First-principles data

| Formula | Functional | Remark | Migration barrier of the interstitial B (along [1-210]) [eV] | Migration barrier of the interstitial B (along [30-3-2]) [eV] |
|---|---|---|---|---|
| boron diffusion along the (10-13)[1-210] symmetric tilt grain boundary in hexagonal close-packed ruthenium | GGA-PBEsol | the same calculation in r2SCAN missed its lab check | 2.45 | 3.65 |